DFT results

gas-phase reaction AsCl3 + HF → AsFCl2 + HCl by PBE0-D3(BJ) (remark: not checked against measurements; the barrier from the reactants' complex may be much higher) -> enthalpy of activation, ΔH‡, at T = 298 K for a single step, with separated reactants as the zero of enthalpy 96.5 kJ/mol, ΔS_act at 298 K, 1 bar (one step, reactants at infinite separation) -128 J/(mol K)
the reaction Al(CH3)3Cl* + Rh(PF3)2* → Rh(CH3)(PF3)2* + Al(CH3)2Cl* on Al/Rh-terminated RhAl(110) by harmonic transition-state theory on optB88-vdW//rev-vdW-DF2 (remark: the same calculation in rev-vdW-DF2 missed its lab check on barriers; a pose with a barely broken bond is lower; only an estimate, as no saddle converged; further bonds break past the saddle) -> lg(kf/s⁻¹) at 200 °C, site-normalised, unit coverages -1.0, lg(kf/s⁻¹) at 300 °C, site-normalised, unit coverages 1.4, lg(kf/s⁻¹) at 400 °C, site-normalised, unit coverages 3.1
amorphous SiO2 with 4.1 OH per nm², bis(ethylcyclopentadienyl)ruthenium adsorbed on a full inhibitor layer of benzotriazole (bound by benzotriazole + OH* → C6H4N3* + H2O; 2.1 per nm²), less one molecule per cell,, 1.45 nm² cell by rev-vdW-DF2//r2SCAN+rVV10 (remark: not checked against measurements; a better pose may have been missed; one patch of a glass that a learned potential made; the reference layer relaxed to a lower form; the slab has a lower form) -> molecular adsorption energy, E(surface + molecule) − E(surface) − E(molecule) -0.80 eV
nitrogen vacancy near the Si₃N₄/Si(001) interface, 0.3 Å into the amorphous Si3N4 from interface 1, at a site bonded to 3 Si by HSE06 (remark: one site in one model; shallow levels aren't counted; a nearby site is lower; a lower state of another sort isn't counted; the carrier is trapped on other atoms nearby; the defect moves or rebonds away from this site) -> energetically favored charge state with EF at the VBM of silicon 1 e, stable charge state at the Si CBM -1 e